First-principles data

* film of Mg on InGaAs$_{2}$ (110): r2SCAN specific interface energy γ$_{i}$ -0.802 J/m^2
* film of Ta on Ge (110): r2SCAN with HSE06 band edges electron injection barrier 0.694 eV, hole injection barrier -0.0417 eV; vs lab value: Ta on Ge: Schottky barrier for electrons 0.552 eV (n-type, sputtered, no nitrogen)
* Ca$_{3}$Al$_{2}$As$_{4}$ (C2/c): HSE06 computed bandgap energy 1.73 eV
* R-3m MgAl2Se4(0001) on R-3m NaErS2(0001): r2SCAN+rVV10 with HSE06 band edges (remark: 4f levels left out) valence band offset ΔE$_{v}$ (positive if lower in NaErS$_{2}$) -1.30 eV, conduction band offset ΔE$_{c}$ (positive if lower in NaErS$_{2}$) -2.48 eV
* Re3Be on amorphous SiO2: r2SCAN (remark: a learned potential made the glass) EWF 4.15 eV, work function of the separated electrode 4.41 eV, work of separation with slabs frozen at the interface geometry 1.59 J/m^2
* junction between GaN and Al$_{x}$Ga$_{1-x}$N (x = 0.1875), (0001) orientation, at the in-plane lattice constant of AlN: HSE06 + SOC conduction band offset ΔE$_{c}$ (positive if lower in GaN) 0.221 eV, computed bandgap of GaN 3.32 eV, computed bandgap of Al$_{0.1875}$Ga$_{0.8125}$N 3.69 eV
* GaSb/AlSb on InAs0.9375Sb0.0625(110): HSE06 + SOC conduction band offset ΔE$_{c}$ (positive if lower in GaSb) 0.442 eV, valence band offset ΔE$_{v}$ (positive if lower in AlSb) 0.427 eV, computed bandgap of GaSb 0.576 eV, computed bandgap of AlSb 1.44 eV; vs lab value: the interface of GaSb with AlSb: conduction band offset 0.5 eV (in size, superlattice, photoemission), valence band offset 0.4 eV (in size)
* cubic YPt$_{3}$ (100) deposited on β-BeO$_{2}$H$_{2}$ (001): r2SCAN+rVV10 (remark: this method failed a lab check: work of separation) W$_{sep}$ 0.741 J/m^2
* 1L-arsenene/Td-WTe$_{2}$: r2SCAN+rVV10 with HSE06 band edges (remark: this method failed a lab check: a barrier's change between two contacts, against spectra) electron injection barrier 1.18 eV, hole injection barrier 0.929 eV
* ferroelectric orthorhombic HfO$_{2}$ (210) deposited on trigonal SiO$_{2}$ (10-10): r2SCAN+rVV10 minimum distance across the interface d$_{min}$ 1.64 Å
* P212121 GeF2(100) on I-42m Cu2HgGeS4(110): r2SCAN+rVV10 with HSE06 band edges valence band offset ΔE$_{v}$ (positive if lower in Cu$_{2}$HgGeS$_{4}$) -1.31 eV, conduction band offset ΔE$_{c}$ (positive if lower in Cu$_{2}$HgGeS$_{4}$) 2.75 eV
* YF$_{3}$ (001) (β-YF3 type) covered by Nb (110): r2SCAN+rVV10 interface spacing 2.17 Å
* junction between In$_{0.9375}$Al$_{0.0625}$As$_{0.875}$Sb$_{0.125}$ and In$_{0.25}$Al$_{0.5}$Ga$_{0.25}$As$_{0.4375}$Sb$_{0.5625}$, (001) orientation, at the in-plane lattice constant of GaSb: HSE06 + SOC conduction band offset ΔE$_{c}$ (positive if lower in In$_{0.9375}$Al$_{0.0625}$As$_{0.875}$Sb$_{0.125}$) 0.795 eV, valence band offset ΔE$_{v}$ (positive if lower in In$_{0.25}$Al$_{0.5}$Ga$_{0.25}$As$_{0.4375}$Sb$_{0.5625}$) -0.100 eV, computed bandgap of In$_{0.9375}$Al$_{0.0625}$As$_{0.875}$Sb$_{0.125}$ 0.250 eV, computed bandgap of In$_{0.25}$Al$_{0.5}$Ga$_{0.25}$As$_{0.4375}$Sb$_{0.5625}$ 0.945 eV
* cubic RbF (100)/cubic RbCaF$_{3}$ (100) stack: r2SCAN+rVV10 with HSE06 band edges valence band offset ΔE$_{v}$ (positive if lower in RbCaF$_{3}$) 0.0920 eV, conduction band offset ΔE$_{c}$ (positive if lower in RbCaF$_{3}$) -0.883 eV
* zinc-blende AlSb (110)/cubic NaBr (100) stack: r2SCAN+rVV10 with HSE06 band edges valence band offset ΔE$_{v}$ (positive if lower in NaBr) 3.26 eV, conduction band offset ΔE$_{c}$ (positive if lower in NaBr) -0.521 eV
* AlAs0.5Sb0.5/InP on InP(001): HSE06 + SOC conduction band offset ΔE$_{c}$ (positive if lower in AlAs$_{0.5}$Sb$_{0.5}$) -0.621 eV, valence band offset ΔE$_{v}$ (positive if lower in InP) 0.439 eV, computed bandgap of AlAs$_{0.5}$Sb$_{0.5}$ 1.57 eV, computed bandgap of InP 1.38 eV
* orthorhombic PtGeSe (010) deposited on zinc-blende ZnTe (100): r2SCAN+rVV10 W$_{sep}$ 0.687 J/m^2, minimum distance across the interface d$_{min}$ 2.55 Å, interface dipole potential 0.530 eV
* orthorhombic Ag$_{3}$PSe$_{4}$ (010) deposited on orthorhombic Ag$_{2}$BaSnS$_{4}$ (010): r2SCAN+rVV10 W$_{sep}$ 0.381 J/m^2, minimum distance across the interface d$_{min}$ 2.61 Å, interface dipole potential -0.0757 eV
* MoSi2N4 on Mo0.5W0.5S2: r2SCAN+rVV10 with HSE06 band edges conduction band offset ΔE$_{c}$ (positive if lower in Mo$_{0.5}$W$_{0.5}$S$_{2}$) 0.468 eV
* orthorhombic ScSi (010) deposited on delafossite PtCoO$_{2}$ (01-12), lattice match 2: r2SCAN+rVV10 W$_{sep}$ 2.47 J/m^2, minimum distance across the interface d$_{min}$ 1.95 Å, contact potential difference (CPD) -2.37 eV
* Si-terminated La$_{2}$SiO$_{5}$ (010) (X1 oxyorthosilicate type) covered by K (110): r2SCAN+rVV10 (remark: this method failed a lab check: a work of adhesion's change between two substrates) W$_{sep}$ 0.530 J/m^2, metal–substrate work of adhesion W$_{a}$ (not exceeding 2σ_metal) 0.265 J/m^2, contact angle (CA) 0 °
* cubic BaTe (100) deposited on tetragonal BaTe$_{2}$ (112): r2SCAN+rVV10 W$_{sep}$ 0.481 J/m^2, minimum distance across the interface d$_{min}$ 3.44 Å, interface dipole potential -0.337 eV
* rock-salt KF (100) deposited on hexagonal Si$_{3}$N$_{4}$ (10-10): r2SCAN+rVV10 W$_{sep}$ 1.50 J/m^2, minimum distance across the interface d$_{min}$ 1.69 Å, interface dipole potential -3.55 eV
* CdGa$_{2}$O$_{4}$ (cadmium gallate) (Pnma): r2SCAN ρ 7.33 g/cm3, energy relative to competing phases 38 meV/atom, atomisation energy per atom 4.41 eV/atom; vs lab value: CdGa2O4 (spinel, Fd-3m): density 6.62 g/cm³ (X-ray density)